When YRu2Zn2C (P4/mmm, tetragonal) is calculated with PBEsol+DMFT, the highest long-lived on-site d-electron moment in the paramagnetic (PM) phase is 0.057 μ_B and the maximum instantaneous local moment of a d shell is 1.463 μ_B.

When Fe5GaP (P4/mmm, tetragonal) is calculated with HSE06, the N(E) within ~0.4 eV of E_F is 0.335 states/eV per atom, the spin polarisation in the vicinity of the Fermi level is -14.11 % and the largest local magnetic moment (spin contribution) is 3.102 μ_B.

When Ti3In2Se6 (C2/m, monoclinic) is calculated with PBEsol, the lowest zone-centre optic mode frequency (negative when imaginary) is 46.88 cm-1.

We ran HSE06 on a (10-10)-oriented surface of Zr2V3Ru (P63/mmc, hexagonal) (13.6 Å film) (remark: doubtful: it includes the strain energy of another functional's geometry) and found that its surface energy σ is 2.37 J/m^2.

We ran PBEsol on Y5Ir4In (P4/mmm) and found that its bulk elastic modulus is 112 GPa.

We ran LDA on a (1 1 0)-oriented surface of NbRhSb (F-43m, cubic) (10.9 Å film) and found that its N(E) within ~0.2 eV of E_F is 0.865 states/eV per atom and its largest local magnetic moment (spin contribution) is 0.020 μ_B.

We ran r2SCAN on Cu substituting for Au in AuAg3 (I4/mmm, tetragonal) (1 in 8) and found that its substitution energy is 0.65 eV.

When a (10-11)-oriented surface of Ir4Ni (R-3m, rhombohedral) (4.6 Å film) is calculated with vdW-DF (remark: doubtful: it includes the strain energy of another functional's geometry), the surface energy σ is 2.73 J/m^2.